Computed values

According to DFT (PBEsol), a neutral Cl vacancy in a sheet of CoFCl (36-atom cell) has an ionization potential of 5.53 eV.
At the r2SCAN meta-GGA level, La$_{6}$Sc$_{3}$Pd$_{2}$Ir$_{10}$Sb$_{9}$ (C2) (middle pair) shows an average DOS within approximately ±0.4 eV of the Fermi level of 0.625 states/eV per atom and a pair association energy (negative favors association) of 0.076 eV.
At the r²SCAN+SOC level, the (001) Ba$_{4}$AgGe surface (C2/c) (6.2 Å film) (remark: doubtful: it includes the strain energy of another functional's geometry) shows a γ$_{surf}$ of 0.26 J m-2.
According to r2SCAN meta-GGA, neutral hydrogen at an interstitial site in CoCN$_{2}$ (P6$_{3}$/mmc) (32-atom cell, from the pure elements) (remark: doubtful: the cells may differ in a second way, such as a distortion that only some of them made, so their differences needn't come from the stated change) has a defect formation energy of -0.87 eV.